We ran PBEsol on HSE06 geometries on a S–F defect pair (S_C–F_i) in 4H-SiC (4H host, h site of the C sublattice, 0 charge state, spin-1/2, near-Cs symmetry) (remark: probably depends on the cell's size; a mean over unlike nuclei or directions) and found that its net spin on all the C atoms is 0.28 electrons, its net spin on all the F atoms is 0.00 electrons, its net spin on all the S atoms is 0.03 electrons and its net spin on all the Si atoms is 0.69 electrons.